DFT results

## tetragonal La₄Tl₂O (No. 139)
MACE-MPA-0 (machine-learned potential) results
enthalpy of formation: -1.09 eV atom⁻¹

## orthorhombic InB₃N₄ (No. 44)
PET-MAD-S 1.6+D3(BJ) (machine-learned potential) results
enthalpy of formation: -0.20 eV atom⁻¹

## tetragonal NiIn₄ (No. 88)
PET-OMat-S (machine-learned potential) results
enthalpy of formation: -0.05 eV atom⁻¹

## cubic UPtCu₄ (No. 216)
HSE results
enthalpy of formation: -0.17 eV atom⁻¹